crystal & space group & system & theory & result \\
\hline
PtNiCu2 & I4/mmm, no. 139 & Zn_Ni center, 1 out of 8 & r2SCAN+rVV10 & density of states within about 0.4 eV of the Fermi level 1.085 states/eV per atom \\
AuCu6Sn5 & P-6m2, no. 187 & neutral V_Cu center (site 3 of 3), periodic cell with 36 atoms & r2SCAN+SOC & density of states within about 0.4 eV of the Fermi level 0.352 states/eV per atom \\
Sr3Zn2Al7 & C2/m, no. 12 & neutral V_Al center (7-fold site), periodic cell with 36 atoms & optB88-vdW & density of states within about 0.4 eV of the Fermi level 0.391 states/eV per atom \\
Au2In2BiSb & P-4m2 & - & r2SCAN & density of states within about 0.4 eV of the Fermi level 0.371 states/eV per atom \\
ZrTiAs2Te2 & Imm2 & neutral Te-on-Ti antisite, 30-atom cell & HSE06 & density of states within about 0.4 eV of the Fermi level 0.210 states/eV per atom \\
LaPdNi3B & P6/mmm, no. 191 & Co_Ni center, 1 out of 18 & LDA & density of states within about 0.4 eV of the Fermi level 0.454 states/eV per atom \\
YZr2N3 & I4/mmm, no. 139 & - & r2SCAN & density of states within about 0.4 eV of the Fermi level 0.257 states/eV per atom \\
Ru4Ir5Co3 & P3m1, no. 156 & Cu_Ru center (site 1 of 4), 8.33% Cu substitution & r2SCAN & density of states within about 0.4 eV of the Fermi level 0.946 states/eV per atom; spin polarisation near the Fermi level -0.81 %; net spin moment of the cell 17.1 μB; largest spin moment on one atom 1.879 μB \\